TaMo5N6 in C2/m, monoclinic, +2% biaxial strain in the (001) plane
functional: LDA
average DOS within approximately ±0.4 eV of the Fermi level: 0.418 states/eV per atom
ΔE vs. the undeformed cell: 16.68 meV per atom
⟨σ_∥⟩ (tension positive): 13.74 GPa

RuPtPd4Si6 in I-42m, tetragonal
functional: PBE
average DOS within approximately ±0.4 eV of the Fermi level: 0.569 states/eV per atom

Ta5NbC6 in C2/m, +1.6% uniaxial strain along [100], other dimensions held
functional: r2SCAN
average DOS within approximately ±0.4 eV of the Fermi level: 0.310 states/eV per atom
ΔE vs. the undeformed cell: 5.181 meV per atom
axial stress under uniaxial loading (tensile positive): 9.170 GPa

B2Al4N3Sb3 in P3m1
functional: rVV10
average DOS within approximately ±0.4 eV of the Fermi level: 0.274 states/eV per atom

YCr6Ge6 in P6/mmm, hexagonal, +1% uniaxial strain along [0001], other dimensions held
functional: PBEsol
average DOS within approximately ±0.4 eV of the Fermi level: 0.806 states/eV per atom
ΔE vs. the undeformed cell: 1.528 meV per atom
axial stress under uniaxial loading (tensile positive): 3.917 GPa

HfWO4 in Pc, monoclinic, +2.25% shear strain between [001] and [010]
functional: PBEsol
remark: doubtful: the average over energy may be far from the value at the Fermi level itself, and can even change the other way
average DOS within approximately ±0.4 eV of the Fermi level: 0.341 states/eV per atom

Pb3Ge13 in P3m1, trigonal
functional: optB86b-vdW
average DOS within approximately ±0.4 eV of the Fermi level: 0.188 states/eV per atom

GaB5P3As3 in P3m1
functional: r2SCAN
average DOS within approximately ±0.4 eV of the Fermi level: 0.132 states/eV per atom

HfV4C3 in P63/mmc, at 7.5 GPa
functional: r2SCAN
average DOS within approximately ±0.4 eV of the Fermi level: 0.629 states/eV per atom

Ta2NbWCo12 in I4/mmm, tetragonal
functional: PBE
average DOS within approximately ±0.4 eV of the Fermi level: 0.950 states/eV per atom

NbTiO4 in P2_1/c, monoclinic
functional: SCAN
average DOS within approximately ±0.4 eV of the Fermi level: 0.387 states/eV per atom
electron spin polarization in an energy window around E_F: 64.87 %
largest on-site spin moment: 0.471 μB

Sr2RuSnO6 in P4/mbm
functional: LAK
average DOS within approximately ±0.4 eV of the Fermi level: 0.159 states/eV per atom
electron spin polarization in an energy window around E_F: -96.59 %
largest on-site spin moment: 1.411 μB

ordered W0.75Mo0.25Ge0.25Si1.75 in Pmm2, orthorhombic, +0.75% shear strain between [001] and [010]
functional: PBEsol
average DOS within approximately ±0.4 eV of the Fermi level: 0.141 states/eV per atom
ΔE vs. the undeformed cell: 0.485 meV per atom
shear stress τ: 1.528 GPa

La2Ni4Zn3Ge3 in P6/mmm, hexagonal, +2.4% biaxial strain in the (0001) plane, other dimensions held
functional: PBE
average DOS within approximately ±0.4 eV of the Fermi level: 0.575 states/eV per atom

TaNb5AsP5 in Cm, +1.5% shear strain between [001] and [010]
functional: PBE
average DOS within approximately ±0.4 eV of the Fermi level: 0.261 states/eV per atom

BaSr2Ru3O9 in P4/mmm, tetragonal, -1.6% biaxial strain in the (100) plane
functional: PBEsol
average DOS within approximately ±0.4 eV of the Fermi level: 0.775 states/eV per atom
ΔE vs. the undeformed cell: 7.721 meV per atom
⟨σ_∥⟩ (tension positive): -1.319 GPa

Cu7AuIn4 in P2/m, monoclinic
functional: r2SCAN+rVV10
average DOS within approximately ±0.4 eV of the Fermi level: 0.223 states/eV per atom

TaWCN in P31m, on the lattice of TaNbCN
functional: r2SCAN
average DOS within approximately ±0.4 eV of the Fermi level: 0.104 states/eV per atom

Ni7Al2Si2 in P-6m2, hexagonal
functional: PBEsol
average DOS within approximately ±0.4 eV of the Fermi level: 0.527 states/eV per atom

spinel ferrous orthotitanate in Fd-3m, cubic
functional: PBEsol
average DOS within approximately ±0.4 eV of the Fermi level: 0.476 states/eV per atom
electron spin polarization in an energy window around E_F: -99.23 %
largest on-site spin moment: 3.532 μB
expt.: Fe2TiO4 (phase not stated): ordered moment = 4.2 μB (for Fe, 4.2 K)

TiNbAlC in P-6m2, P-6m2 order with 0% unlike pairs
functional: optB88-vdW
average DOS within approximately ±0.4 eV of the Fermi level: 0.383 states/eV per atom
configurational energy (P-3m1 ordering taken as zero): 2.990 meV per atom

WMo2VS8 in Imm2, orthorhombic
functional: r2SCAN+D3(BJ)
average DOS within approximately ±0.4 eV of the Fermi level: 0.216 states/eV per atom

ferberite (ferrous tungstate) in P2/c, monoclinic, +2% uniaxial strain along [001]
functional: r2SCAN
remark: doubtful
average DOS within approximately ±0.4 eV of the Fermi level: 0.422 states/eV per atom
electron spin polarization in an energy window around E_F: -99.26 %

Cu2SSe in P-6m2, at 6 GPa
functional: PBE
average DOS within approximately ±0.4 eV of the Fermi level: 0.321 states/eV per atom